Simulation summary

compound  symmetry  method  remark  result
Ba7Bi3O2  I4/mmm  r2SCAN, intrinsic part, bands filled at 300 K  -  r2SCAN spin Hall conductivity with spin polarization parallel to the spin current 97 ħ/e S/cm; spin Hall conductivity (r2SCAN) -96 ħ/e S/cm
rock-salt SnAs  Fm-3m  r2SCAN, intrinsic part, bands filled at 300 K  -  r2SCAN spin Hall conductivity with spin polarization parallel to the spin current 0 ħ/e S/cm; spin Hall conductivity (r2SCAN) 107 ħ/e S/cm
ZrS5  Cmcm  r2SCAN, intrinsic part, bands filled at 300 K  -  r2SCAN spin Hall conductivity with spin polarization parallel to the spin current 233 ħ/e S/cm; spin Hall conductivity (r2SCAN) 156 ħ/e S/cm
Hf2InC MAX phase  #194  r2SCAN, intrinsic part, bands filled at 300 K  -  r2SCAN spin Hall conductivity with spin polarization parallel to the spin current 141 ħ/e S/cm; spin Hall conductivity (r2SCAN) -359 ħ/e S/cm
Ca3Ta4O12  Im-3m  r2SCAN, intrinsic part, bands filled at 300 K  -  r2SCAN spin Hall conductivity with spin polarization parallel to the spin current 0 ħ/e S/cm; spin Hall conductivity (r2SCAN) -57 ħ/e S/cm
MoPt4  #87  r2SCAN, intrinsic part, bands filled at 300 K  -  r2SCAN spin Hall conductivity with spin polarization parallel to the spin current 76 ħ/e S/cm; spin Hall conductivity (r2SCAN) 617 ħ/e S/cm
As3O3S  R-3  r2SCAN, intrinsic part, bands filled at 300 K  -  r2SCAN spin Hall conductivity with spin polarization parallel to the spin current 134 ħ/e S/cm; spin Hall conductivity (r2SCAN) 109 ħ/e S/cm
NaCl-type ScAs  -  r2SCAN, intrinsic part, bands filled at 300 K  -  r2SCAN spin Hall conductivity with spin polarization parallel to the spin current 0 ħ/e S/cm; spin Hall conductivity (r2SCAN) 94 ħ/e S/cm
Ni2SbTe  #187  r2SCAN, intrinsic part, bands filled at 300 K  -  r2SCAN spin Hall conductivity with spin polarization parallel to the spin current 129 ħ/e S/cm; spin Hall conductivity (r2SCAN) 232 ħ/e S/cm
Mo3CoB3  #63  r2SCAN, intrinsic part, bands filled at 300 K  -  r2SCAN spin Hall conductivity with spin polarization parallel to the spin current 180 ħ/e S/cm; spin Hall conductivity (r2SCAN) -215 ħ/e S/cm
Sr5Tl3  #140  r2SCAN, intrinsic part, bands filled at 300 K  without its moments  r2SCAN spin Hall conductivity with spin polarization parallel to the spin current 184 ħ/e S/cm; spin Hall conductivity (r2SCAN) 420 ħ/e S/cm
Ta2BC  #63  r2SCAN, intrinsic part, bands filled at 300 K  -  r2SCAN spin Hall conductivity with spin polarization parallel to the spin current 463 ħ/e S/cm; spin Hall conductivity (r2SCAN) -575 ħ/e S/cm
sigma-Ta2Al  -  r2SCAN, intrinsic part, bands filled at 300 K  -  r2SCAN spin Hall conductivity with spin polarization parallel to the spin current 421 ħ/e S/cm; spin Hall conductivity (r2SCAN) -661 ħ/e S/cm
CaLa3Ir8  R3m  r2SCAN, intrinsic part, bands filled at 300 K  -  r2SCAN spin Hall conductivity with spin polarization parallel to the spin current 88 ħ/e S/cm; spin Hall conductivity (r2SCAN) -104 ħ/e S/cm
NaSn2As2  #166  r2SCAN, intrinsic part, bands filled at 300 K  -  r2SCAN spin Hall conductivity with spin polarization parallel to the spin current 6 ħ/e S/cm; spin Hall conductivity (r2SCAN) 16 ħ/e S/cm
Lu3Pd4  #148  r2SCAN, intrinsic part, bands filled at 300 K  -  r2SCAN spin Hall conductivity with spin polarization parallel to the spin current 64 ħ/e S/cm; spin Hall conductivity (r2SCAN) 299 ħ/e S/cm
Hf3CdN  Cmcm  r2SCAN, intrinsic part, bands filled at 300 K  -  r2SCAN spin Hall conductivity with spin polarization parallel to the spin current 76 ħ/e S/cm; spin Hall conductivity (r2SCAN) -58 ħ/e S/cm
Y2MgPd2  #127  r2SCAN, intrinsic part, bands filled at 300 K  two meshes differ by 29  r2SCAN spin Hall conductivity with spin polarization parallel to the spin current 29 ħ/e S/cm
TiAs  P63/mmc  r2SCAN, intrinsic part, bands filled at 300 K  -  r2SCAN spin Hall conductivity with spin polarization parallel to the spin current 19 ħ/e S/cm; spin Hall conductivity (r2SCAN) -235 ħ/e S/cm
Sb3Se4  #12  r2SCAN, intrinsic part, bands filled at 300 K  -  r2SCAN spin Hall conductivity with spin polarization parallel to the spin current 28 ħ/e S/cm; spin Hall conductivity (r2SCAN) 25 ħ/e S/cm
Y3SbTe2  Immm  r2SCAN, intrinsic part, bands filled at 300 K  -  r2SCAN spin Hall conductivity with spin polarization parallel to the spin current 15 ħ/e S/cm; spin Hall conductivity (r2SCAN) -34 ħ/e S/cm
HfBi4  P4/mcc  r2SCAN, intrinsic part, bands filled at 300 K  -  r2SCAN spin Hall conductivity with spin polarization parallel to the spin current 164 ħ/e S/cm; spin Hall conductivity (r2SCAN) 29 ħ/e S/cm
2H-TaSe2  #194  r2SCAN, intrinsic part, bands filled at 300 K  -  r2SCAN spin Hall conductivity with spin polarization parallel to the spin current 128 ħ/e S/cm; spin Hall conductivity (r2SCAN) -96 ħ/e S/cm
sillenite Bi12AlO20  -  r2SCAN, intrinsic part, bands filled at 300 K  -  r2SCAN spin Hall conductivity with spin polarization parallel to the spin current 39 ħ/e S/cm; spin Hall conductivity (r2SCAN) 53 ħ/e S/cm